Calculated properties

PBEsol run on In2Ga4AsP3Sb2 in C2 finished: heat of formation = -0.18 eV/atom
r2SCAN run on CsRbLi2Se2 in P4mm finished: directional harmonic mean hole mass ⟨1/m_h*⟩⁻¹ = 0.982 m0